Computed values

Calculations on the (001) surface of CsW2ReTe3 (P21/m) with r²SCAN+rVV10 yield a work function of 2.52 eV.
Calculations on cubic In (No. 213) with r²SCAN+rVV10 yield a density of 7.23 g/cm³, an energy above competing phases of 28 meV/atom, a cohesive energy of 2.62 eV/atom and a states at Fermi level of 0.38 per eV per atom. Experiment gives In (A6, I4/mmm) a density of 7.31 g/cm³ (298 K). Experiment gives In (tetragonal, I4/mmm) a cohesive energy of 2.52 eV per atom.
With G0W0 with spin-orbit coupling, we obtain for Zn2InAsTe2 (Imm2) a calculated band gap of 1.49 eV.
Calculations on GaVSi7O18 (P1) with derived from HSE06, and from the study of self-trapping (r²SCAN+rVV10, with the carrier's self-interaction removed), with any spin-orbit correction yield a calculated band gap, with any spin-orbit shift, less the depth of the self-trapped hole's level of 2.69 eV.
Calculations on orthorhombic Rb<sub>2</sub>CuNbTe<sub>4</sub> (No. 70) with HSE06 hybrid DFT yield a calculated least direct gap of 1.80 eV and a calculated band gap with spin-orbit coupling of 1.65 eV.
With HSE06 hybrid DFT, we obtain for orthorhombic Y<sub>3</sub>GaO<sub>6</sub> (No. 36) an energy of formation of -3.30 eV per atom.
Calculations on Na6Li6MgO7 (R-3) with r²SCAN+rVV10 yield a bulk modulus of 47 GPa.
With r²SCAN+U, we obtain for rhombohedral Sr<sub>2</sub>FeTiO<sub>6</sub> (No. 166) an energy of formation of -2.84 eV per atom.
Calculations on monoclinic Ca<sub>4</sub>MgTe<sub>3</sub>Se<sub>2</sub> (No. 12) with r2SCAN meta-GGA yield a density of 4.18 g/cm³, an energy above competing phases of 60 meV/atom and a cohesive energy of 4.05 eV/atom.
With r2SCAN meta-GGA, we obtain for monoclinic WMo<sub>35</sub>N<sub>19</sub> (No. 8) a volume of 11.8 Å³ per atom.
Calculations on CsCl-type YZn with r2SCAN meta-GGA yield a shear modulus of 38 GPa and a Young's modulus of 96 GPa.
Calculations on Ba3O2 (I41md) with r²SCAN+rVV10 yield a volume of 36.4 Å³ per atom.
With r2SCAN meta-GGA, we obtain for cubic Zr<sub>7</sub>WN<sub>8</sub> (No. 225) a volume of 11.8 Å³ per atom.
With HSE06+D3, we obtain for tetragonal CrIn<sub>2</sub>SnAs<sub>4</sub> (No. 121) (remark: the magnetic order is undecided) a largest atomic moment of 3.45 μB, a magnetisation of 0.22 T and a lead of parallel spins over the best other order of 1 meV per magnetic atom.
With r2SCAN meta-GGA, we obtain for rhombohedral Rb<sub>6</sub>K<sub>2</sub>Na<sub>3</sub>InAl<sub>4</sub>F<sub>24</sub> (No. 166) a volume of 14.8 Å³ per atom.
Calculations on 1T-PdTe<sub>2</sub> with rev-vdW-DF2 yield a net moment of 0.00 μB per atom.